{"formula": "pristine TiN(100)", "case": "reaction [C4H9S]* + ZrCp(NMe2)3 → NMe2* + [C4H9S]Zr(C5H5)(NMe2)2 (ZrCp(NMe2)3 = (cyclopentadienyl)tris(dimethylamido)zirconium) at a full inhibitor layer of butanethiol (bound by BuSH → C4H9S* + ½ H2; 5.6 per nm²), less one molecule per cell,, 1.78 nm² supercell", "xc": "optB88-vdW//r²SCAN+rVV10", "remark": "not checked against measurements; from a constrained structure, not a true saddle; the reference layer relaxed to a lower form", "apparent activation energy relative to the separated reactants [eV]": 3.99}
{"formula": "bare (110) face of tungsten", "case": "reaction MoCl5 → MoCl4* + Cl* at a full inhibitor layer of acetone (bound by acetone → C3H5O* + ½ H2; 4.7 per nm²), 1.48 nm² supercell", "xc": "rev-vdW-DF2//r²SCAN+rVV10", "remark": "not checked against measurements; an unconfirmed saddle; the inhibitors move aside, over an unknown barrier", "apparent activation energy relative to the separated reactants [eV]": -0.91, "E_TS(inhibited) − E_TS(uninhibited), each at its best site [eV]": 5.22}
{"formula": "bare (0001) face of ruthenium", "case": "reaction Ru(EtCp)2 → C14H17Ru* + H* (by C-H scission; Ru(EtCp)2 = bis(ethylcyclopentadienyl)ruthenium) at a full inhibitor layer of phenylphosphonic acid (bound by PhPO3H2 → PC6H6O3* + ½ H2; 1.9 per nm²), less one molecule per cell,, 1.57 nm² supercell", "xc": "rev-vdW-DF2//r²SCAN+rVV10", "remark": "not checked against measurements", "apparent activation energy relative to the separated reactants [eV]": -0.99, "activation energy from the adsorbed state [eV]": 0.08, "E_TS(inhibited) − E_TS(uninhibited), each at its best site [eV]": 0.85, "reaction energy to the adsorbed products, relative to the separated reactants [eV]": -1.70}
{"formula": "a-HfO2 (6.7 OH/nm²)", "case": "reaction O-H* + HfCl4 → O-HfCl3* + HCl at a full inhibitor layer of benzoic acid (bound by PhCOOH + OH* → C7H5O2* + H2O; 5.0 per nm²), 1.19 nm² supercell", "xc": "r²SCAN+rVV10", "remark": "not checked against measurements; from a constrained structure, not a true saddle; one patch of a glass that a learned potential made", "apparent activation energy relative to the separated reactants [eV]": 3.46, "activation energy from the adsorbed state [eV]": 3.89, "E_TS(inhibited) − E_TS(uninhibited), each at its best site [eV]": 5.11}